PbGeSe₂ (space group No. 129) was studied in DFT (r2SCAN), where its cell volume per atom equals 26.9 Å³ per atom.
Within DFT (r2SCAN), purple plague (Al₂Au) (+2.4% biaxial strain in the (001) plane) is found to have an electronic density of states near the Fermi level (within about 0.2 eV) of 0.295 states/eV per atom, a ⟨vF⟩ of 10.90 10⁵ m/s, a strain energy Es of 8.556 meV atom⁻¹ and a mean in-plane stress σ∥ (positive = tensile) of 3.250 GPa.
Within DFT-PBEsol, D022 ZrAl3 (space group I4/mmm) (remark: without LO-TO splitting) is found to have a highest Γ-point phonon frequency of 340 1/cm.
Mg₂PN₃ (space group No. 36) was studied in r²SCAN+D4, where its lowest optical-branch frequency at the BZ center (negative for an imaginary mode) equals 242.5 1/cm, its orientationally averaged electronic relative permittivity εr,∞ equals 3.961 and its direction-averaged n(0) equals 1.990.
AlAgPdHf (space group No. 216) (at 20 GPa) was studied in hybrid DFT (HSE06), where its lowest optical-branch frequency at the BZ center (negative for an imaginary mode) equals 132.2 1/cm.
Within DFT-PBEsol, Ni₂MoTi₃ (space group No. 123) is found to have an electronic density of states near the Fermi level (within about 0.4 eV) of 1.074 states/eV per atom and a highest Γ-point phonon frequency of the simulation cell of 299.9 1/cm.
CdSn2Te2Se (space group C2) was studied in hybrid DFT (HSE06) (remark: doubtful: it includes the strain energy of another functional's geometry), where its heat of formation equals -0.34 eV per atom.
Within SevenNet-0 (machine-learned potential), AlAuLa (space group No. 189) is found to have a heat of formation of -0.75 eV per atom.
Within hybrid DFT (HSE06), Ge₅S₂Te₃ (space group No. 8) is found to have a calculated direct gap Eg,dir of 1.037 eV and a hole effective mass (harmonic mean over directions) of 0.271 m_e.
Within DFT (r2SCAN), ScSbO₄ (space group No. 65) is found to have a hole effective mass (harmonic mean over directions) of 1.687 m_e.
Within WC, KScSe2 (space group R-3m) (on the lattice of KScS2) is found to have a calculated direct gap Eg,dir of 1.915 eV.
PbSnGe₄S₂Te₄ (space group No. 8) was studied in DFT (LDA) (remark: doubtful), where its hole effective mass (harmonic mean over directions) equals 0.107 m_e.